{"formula": "Ti₃Mo₃Ge₂Si", "sg": "No. 189", "case": "uniaxial strain ∥ [0001]: +2%", "xc": "r2SCAN meta-GGA", "cell volume per atom [Å^3/atom]": 15.5}
{"formula": "TiAgAl₅", "sg": "No. 123", "xc": "EAM (force field)", "remark": "without LO-TO splitting", "top zone-centre optical mode [cm-1]": 289}